| Formula | Symmetry | Case | Theory | Remark | Result |
|---|---|---|---|---|---|
| zinc-blende BP | F-43m | interstitial C, charge +1, 1 unpaired electron, no free-carrier scattering, 1e20 defects/cm³ | r2SCAN + T-matrix and Boltzmann transport | this method missed its lab check on dopants that give free carriers; leaves out scattering by the defect's spin or reorientation | lattice thermal conductivity at 300 K (with only the defect's force-constant change, as if it had no mass) 209 W/(m K) |
| the gas-phase dissociative ionization e⁻ + CHBrI2 → CBrI2 + H⁺ + 2 e⁻ | - | - | PBE0-D3(BJ)//ωB97X-D3(BJ) | - | thermochemical threshold energy at 0 K 17.36 eV |
| GeO$_{2}$ on (001) germanium (model 2) | - | Ge atom (bonded to 4 Ge at 2.43 to 2.53 Å; 1.4 Å into the Ge from the interface) in a stack | PBEsol ΔSCF on HSE06 geometries | atoms' shifts narrowly missed their lab check; one small model of the interface | core-level Ge 2p binding-energy shift (relative to the mean line inside the Ge) 0.07 eV; initial-state part of the Ge 2p shift (relative to the mean line inside the Ge) 0.03 eV; final-state (screening) part of the Ge 2p shift (relative to the mean line inside the Ge) 0.04 eV |
| wurtzite AlN | No. 186 | molybdenum substitutional on aluminum, charge state +1, 2 unpaired electrons, free-carrier scattering neglected, defect concentration 1 × 10²⁰ cm⁻³, directionally averaged | PBEsol (partly with r2SCAN force constants) + T-matrix and Boltzmann transport | the same calculation in r2SCAN missed its lab check on dopants that give free carriers; the defect's scattering is probably a little low; leaves out scattering by the defect's spin or reorientation | lattice thermal conductivity at 200 K 164 W/(m K); lattice thermal conductivity at 400 K 97.1 W/(m K); lattice thermal conductivity at 600 K 70.4 W/(m K) |
| interstitial-type H defect near the boundary of non-crystalline HfO$_{2}$ on non-crystalline SiO$_{2}$ | - | 0.4 Å from interface 2 in a-SiO$_{2}$, bonded to 1 O for q = +1 and to 1 Si for q = -1 | TASK | one site in one model; shallow levels aren't counted; its depth differs with its charge | stable charge with the Fermi level at the VBM of amorphous HfO2 1 e; stable charge with the Fermi level at the CBM of amorphous HfO2 -1 e |
| (110) surface of silicon with every outermost atom terminated by a single hydrogen atom | - | etch step (*Si)(*SiH)2SiF + HF(g) + NH3(g) → (*Si)(*SiH)SiF2 + *SiH2 + NH3(g) (HF breaking the Si-Si chain bond, with NH3 as the proton's relay), simulation cell of 1.25 nm² | HSE06-D3(BJ)//r2SCAN+rVV10 | not checked against measurements | co-adsorption energy of both molecules before reaction (negative if bound) -0.94 eV; reaction energy (from the separated reactants to the separated products) -0.24 eV; reaction energy (from the separated reactants to the adsorbed products, before desorption) -0.51 eV; desorption energy of the gaseous product 0.27 eV |
| amorphous 4:2:3 indium-gallium-zinc oxide | - | Ga atom (bonded to 4 O at 1.79 to 1.87 Å), undefected host, quenched structure no. 4 | HSE06 on r2SCAN geometries | such values missed their lab check; a learned potential made the glass | quadrupole coupling C_Q of ⁷¹Ga 17.2 MHz |
| gaseous In(allyl)2 | - | name: bis(allyl)indium | ωB97M-V//ωB97X-D3(BJ) | - | C 2p share of the extra electron's orbital in the relaxed anion 44 %; In 5p share of the extra electron's orbital in the relaxed anion 26 %; In 5s share of the extra electron's orbital in the relaxed anion 22 %; root-mean-square radius of the extra electron's orbital in the relaxed anion 2.6 Å |
| Ru (0001), bare | - | Hf(NO3)4 adsorbed on a full inhibitor layer of acetic acid (bound by AcOH → C2H3O2* + ½ H2; 7.6 per nm²), less one molecule per cell,, A = 1.57 nm² per cell | r2SCAN+rVV10 | the adsorbed precursor has a lower state, perhaps behind a barrier; the adsorbed precursor is ionized, so this holds only at about one per cell | shortest distance from the molecule's O to an inhibitor's H 2.43 Å; height of the precursor's Hf above the undisturbed layer's top heavy atom 3.9 Å; net Bader charge of the adsorbed molecule -0.43 e |
| MFM capacitor at V = 0 (film: Pca21 Hf$_{0.5}$Zr$_{0.5}$O$_{2}$ (001), both electrodes: W (110)) | - | ordered-alloy slab of 8 cation planes, bcc W strained to fit the slab, abrupt single-domain approximation, polarization with respect to cubic fluorite, 1/6 O introduced per terminating cation at the upper interface | RPBE on r2SCAN+rVV10 geometries | not checked against measurements; such voltages were far off in lab checks, mostly with the wrong sign | built-in voltage (top electron barrier minus bottom, at zero displacement field) -0.01 V |
| C substituting for Si at the (110) twin boundary in MnP-type NiSi | - | 1.47 solute atoms per nm² | PBEsol + Landauer transport | the same calculation in r2SCAN missed its lab check on pure metals' clean boundaries | specific resistance added to the clean boundary's 0.33 fΩ m²; specific resistance 1.48 fΩ m²; mean electron reflection probability 47.7 %; Landauer conductance per area 0.3227 ×10¹⁵ S/m² |
| gas-phase reaction FeBr2 → FeBr + Br | - | - | CCSD(T)//PBE0-D3(BJ) | a ground state's spin is unsure; a large T1 diagnostic | bond dissociation enthalpy at 298 K 431.7 kJ/mol |